Calculated properties

Task: estimate the optB88-vdW//r2SCAN+rVV10 result for the reaction Ru(EtCp)2 → C14H17Ru* + H* (by C-H scission; Ru(EtCp)2 = bis(ethylcyclopentadienyl)ruthenium) at a full inhibitor layer of trimethylamine (bound by NMe3 → C3H8N* + ½ H2; 3.2 per nm²) on bare Ru(0001) (1.57 nm² cell) (remark: not checked against measurements).
Answer: energy of the adsorbed products relative to the separated reactants -0.22 eV

Q: What does optB88-vdW//rev-vdW-DF2 give for the reaction of adsorbed Al(CH₃)₃Br with adsorbed MoO₂Br to form adsorbed Al(CH₃)₂Br and MoO₂(CH₃)Br on Mo(321) (remark: this method puts whole depositions too far uphill)?
A: The reaction energy with each species adsorbed separately is -0.62 eV.

Q: What does r2SCAN+rVV10 give for the reaction MoOCl4 → MoOCl3* + Cl* at a full inhibitor layer of bis(dimethylamino)dimethylsilane (bound by SiMe2(NMe2)2 → SiC4H12N* + C2H6N*; 1.3 per nm²), less one molecule per cell, on clean tungsten (110) surface (1.48 nm² supercell) (remark: not checked against measurements)?
A: The energy of the adsorbed products relative to the separated reactants is -7.24 eV.

Task: estimate the rev-vdW-DF2//r2SCAN+rVV10 result for the etch step (*O)3Si(CH3) + HF(g) + HF(g) → (*O)3SiF + CH4(g) + HF(g) (HF replacing CH3, with a second HF as the proton's relay) on a-SiO₂ (4.1 Si-CH₃/nm²) (at the Si atom initially coordinated to three O at 1.62, 1.64 and 1.67 Å and one C at 1.85 Å, breaking the 1.85 Å bond, 1.45 nm² supercell) (remark: not checked against measurements; may include the release of crowding strain; one patch of a glass that a learned potential made; one site of one small amorphous model).
Answer: E_rxn (non-interacting products minus non-interacting reactants) -1.55 eV, reaction energy ΔEr (free reactants to adsorbed products, desorption excluded) -1.94 eV and product desorption energy (total for both gas molecules) 0.39 eV

Task: estimate the RPBE//rev-vdW-DF2 result for the reaction NH2NH* → NH2N* + H* on Rh(111) (remark: not checked against measurements).
Answer: reaction energy with each species adsorbed separately -0.14 eV